Formula, Theory, Remark, "Surface migration energy by the hopping mechanism, easiest direction [eV]"
single Rh atom adsorbed on clean TaC(100), r2SCAN+rVV10, this method missed its lab check on barriers, 0.322